Calculated properties

Compound	System	Functional	Remark	Mean length of the bonds involved in the stretch [Å]
α-cristobalite SiO₂(101) surface with 4.9 single silanol groups per nm²	band of the O-H stretch of weakly hydrogen-bonded OH bonded to Hf and Si (one mode per cell) at the reacting site after the step O-HfCl3* + H → O-HfCl2* + HCl (earlier: HfCl4 binds at O-H and loses Cl as HCl), simulation cell of 1.6 nm²	DFT (PBEsol)	the product may have lower forms	0.992